DFT results

r²SCAN+D3(BJ) gives a (11-20)-oriented surface of trigonal Ru3RhPt2 (#156) (6.8 Å film) a surface energy of 3.38 J/m2.

r²SCAN+rVV10 gives a (100)-oriented surface of tetragonal Mg2Si (#129) (10.3 Å film) (remark: doubtful: it includes the strain energy of another functional's geometry) a surface energy of 0.97 J/m2.